{"compound": "Ga3AlP4", "space_group": "P-43m", "system": "C on P's site, an ordered alloy", "method": "HSE06", "closest carbon–aluminum distance, charge state -1 [angstrom]": 2.00, "displacement of C from the lattice site in charge state -1 [angstrom]": 0.03}